Simulation summary

Ba6MgSr5 [C2/m] was studied in r2SCAN, where its mean atomic volume equals 57.9 A^3/atom.
A neutral Pt vacancy (site 4 of 7) in Ru5Pt7 [Cm] (36-atom cell, Pt-rich) was studied in PBEsol, where its energy of formation equals 1.84 eV.
The (11-20) surface of Rb2KAs [P63/mmc] (14.6 Å film) was studied in LDA, where its DOS near E_F (about ±0.2 eV) equals 0.646 states/eV per atom.
Within PET-MAD-S 1.6 (machine-learned potential), Se4Ta5 [I4/m] is found to have a single-crystal elastic constant C44 of 90.89 GPa, a largest normal-mode wavenumber at the simulation cell's Brillouin-zone center of 247.2 1/cm, a Poisson's ratio from the Hill-averaged bulk and shear moduli of 0.260, a polycrystalline longitudinal sound velocity of 4.348 km s⁻¹, a v_t (polycrystal) of 2.475 km s⁻¹ and a Debye temperature from elastic constants of 310.3 K.
Within r2SCAN+SOC, a Pb_Ga center in Al3Ga2SnSr5 [P-6m2] (1-in-6 replacement) is found to have a DOS near E_F (about ±0.4 eV) of 0.309 states/eV per atom.
Within r2SCAN, a W_Ta center in LaLu2O7Ta [Cmcm] (1-in-4 replacement) is found to have a unit-cell parameter a of 7.462 angstrom, a lattice parameter b of 10.44 angstrom, a unit-cell edge length c of 7.518 angstrom, a mean dopant–neighbour distance over the 6 closest atoms of 1.978 angstrom and an atomic volume change ΔΩ/Ω_0 of -0.261 %.
A Fe_Cr center (site 3 of 3) in Cr7Mo [R-3m] (1-in-28 replacement) was studied in r2SCAN+rVV10 (remark: doubtful: it includes the strain energy of another functional's geometry), where its energy of substitution equals -5.93 eV.
A Na_Y center in tetragonal C2Y [I4/mmm] (1-in-8 replacement) was studied in HSE06, where its energy of substitution equals 2.70 eV.
The (100) surface of Mg3SSe2 [Immm] (9.5 Å film) was studied in HISS, where its calculated energy gap equals 2.33 eV.
Within r2SCAN, a B_i× center in Cu2PdPt8 [P-1] (33-atom simulation cell, with respect to the elemental phases) is found to have an energy of formation of -0.34 eV.
Within BEEF-vdW, the (100) surface of Mn4RhCo3 [I4/mmm] (10.1 Å film) is found to have a magnetic moment of 2.26 μ_B/atom.
Within PBEsol, a (100)-oriented Cu2GeSSe2 surface [Imm2] (film 11.7 angstroms in thickness) is found to have an average distance from each atom to its closest neighbor of 2.279 angstrom, a film thickness measured between the outermost atomic centers of 10.07 angstrom and a shortest interatomic contact of 2.199 angstrom.
A Cu_Mg center in MgO4Ti2 [I4_1/amd] (1-in-4 replacement) was studied in PBEsol+U (remark: doubtful: the cells may differ in a second way, such as a distortion that only some of them made, so their differences needn't come from the stated change), where its DOS near E_F (about ±0.4 eV) equals 0.366 states/eV per atom.
Within PBEsol, BGaIn4P6 [Cm] (remark: doubtful: the gap is so narrow that the bands may be inverted) is found to have an effective mass of electrons of 0.50 m₀.
Within r2SCAN, a Mo_Al center (next to 6 Al and 8 Ru) in Al3Ru2 [I4/mmm] (1-in-15 replacement) (remark: doubtful: it includes the strain energy of another functional's geometry) is found to have an energy of substitution of 1.22 eV.
Within HSE06, a (100)-oriented Cl3FrTl2 surface [I4/mmm] (film 9.4 angstroms in thickness) is found to have an average distance from each atom to its closest neighbor of 3.116 angstrom, a film thickness measured between the outermost atomic centers of 8.222 angstrom and a shortest interatomic contact of 3.016 angstrom.